PW91 predicts that cubic BaPtP in #198 has a mean density of states in a window of roughly ±0.4 eV centred on EF of 0.389 states/eV per atom.